Calculated properties

| Formula | Space group | System | Functional | Result |
|---|---|---|---|---|
| Sb10Se3 | R-3m | neutral Sb vacancy (site 2 of 5), 52-atom cell | MS1 | density of states within about 0.4 eV of the Fermi level 0.240 states/eV per atom |
| Na₃Ca₂TaO₆ | Fddd, orthorhombic | N_O defect (site 1 of 2), 1/12 substitution | r2SCAN+rVV10 | net spin moment of the cell 1 μB; largest spin moment on one atom 0.692 μB |